Calculated properties

* β-trisilicon tetranitride, Ag_Si center, M_tot = 2 μ_B at q = -1, M_tot = 1 μ_B at q = -2: DD-r²SCAN (remark: such values missed their lab check) E_rel (q = -1, from the q = -2 geometry) 0.60 eV, dimensionless Huang–Rhys coupling constant S for the defect relaxing in charge state -1 from its charge -2 geometry 11, effective mode energy in charge state -1, one-dimensional -1/-2 configuration coordinate 40 meV, E_rel (q = -2, from the q = -1 geometry) 0.63 eV, dimensionless Huang–Rhys coupling constant S for the defect relaxing in charge state -2 from its charge -1 geometry 12, effective mode energy in charge state -2, one-dimensional -1/-2 configuration coordinate 42 meV
* titanium disilicide (TiSi₂) (space group #70), V_Si center, axes labelled so that c > b > a: PBEsol + dilute-defect thermodynamics with r²SCAN vibrations (remark: the same calculation in r2SCAN missed its lab check on diffusion in compounds) log10 of the equilibrium defect site fraction (per lattice site) at 400 °C, on-stoichiometry -18.6, lg c_d at thermal equilibrium, 400 °C, +0.2 at.% Si off stoichiometry, c_d per lattice site -23.8, lg c_d at thermal equilibrium, 400 °C, +0.2 at.% Ti off stoichiometry, c_d per lattice site -13.8
* Bi–Cl bond scission on electron attachment to gas-phase BiCl giving Bi⁻ and neutral Cl: B2GP-PLYP-D3(BJ)//ωB97X-D3(BJ) (remark: not checked against measurements) reaction threshold energy from thermochemistry at 0 K 2.01 eV
* the reaction CCHCHC* → CCHCC* + H* on Rh(211): rev-vdW-DF2 (remark: this method missed its lab check) forward activation barrier from the adsorbed reactant 1.16 eV
* gas-phase dissociative electron attachment e⁻ + HfH(NMe2) → Hf(NMe2) + H⁻: CCSD(T)//ωB97X-D3(BJ) (remark: not checked against measurements; the spin-orbit correction may lower a closed shell slightly too much) reaction threshold energy from thermochemistry at 0 K 2.23 eV
* Al3Zr (space group I4/mmm), randomly placed Zr atoms on Al sites, D023 structure, 5.8 per 100 lattice sites, or 8% of the Al sites: LDA on PBEsol geometries N(E_F) 0.39 states/(eV atom)
* bare Co(0001) surface, C atom (in CH3; bonded to 3 H, and to 3 Co of the surface; one of 2 alike) of reacted GaMe3 (split into CH3Ga (on Co) and 2 × CH3 (on Co)), surface concentration Γ = 1.19 nm⁻²: PBEsol ΔSCF on r²SCAN+rVV10 geometries (remark: its lab check passed, but had no case like this; other products may be lower) C 1s core-level binding energy relative to E_F (calibrated against one experimental peak) 284.00 eV
* 4H-SiC (space group P63mc), As on Si's site next to interstitial C, 4H polytype, charge 0, spin 1/2, on the hexagonal site of Si, about Cs symmetry, nucleus: Si with 5 C at 1.91 to 2.10 Å, 1.98 Å from the atom with the most spin: PBEsol on HSE06 geometries (remark: the isotropic part lacks core polarization) A_iso(²⁹Si) 10.6 MHz, ²⁹Si dipolar hyperfine coupling T (A∥ = a_iso + 2T) 0.20 MHz
* Hf₂Si₂O₅N₂ glass, reaction Si-O + H2O → Si-OH + H-O of one molecule with one Si-O bond, at one Si–O–Si bridge of 132° chosen for a low-energy transition state and product, scissile bond 1.62 Å, 3 O and 1 N around the attacked Si, 2 Si around the leaving O: PBE0-D3(BJ) on r²SCAN+rVV10 geometries (remark: the same calculation in r2SCAN+rVV10 missed its lab check on reaction energies; a learned potential made the glass; other bonds change too; the search is unsure in glasses with a metal; includes a lasting rearrangement of the glass) overall reaction energy from the free gas molecule and guest-free glass to the product (negative if downhill) -1.15 eV
* CuPd (space group Pm-3m), antiphase boundary on (110), with a shift of 1/2[1-11], after sliding sideways from the ideal structure: r2SCAN (remark: this method missed its lab check) fault energy per unit area 152 mJ/m²
* Hg₂Na₃ (space group #136), geometry optimized at the r²SCAN level: PBEsol + Boltzmann transport with a constant mean free path (remark: the same calculation in r2SCAN missed its lab check; so anisotropic that a polycrystal's value can lie far from the mean) 1/(e·abs(mean R_H)) at 295 K 1.58 ×10²² cm⁻³, Hall mobility per nm of mean free path at 295 K 1.51 cm² V⁻¹ s⁻¹
* bare CoSi2(111), ending in a Si-Co-Si trilayer, O atom (bonded to N, and to Si of the surface) of intact adsorbed Co(CO)3(NO), coverage 0.91 per nm²: r²SCAN on r²SCAN+rVV10 geometries (remark: at best metastable, as a reacted form is lower) Bader charge on O in the ground state -0.91 e, Bader charge on core-ionised O, counting the hole's positive charge -0.60 e, increase in the adsorbate's Bader electron population with the core hole (an overestimate of the charge transfer) 0.66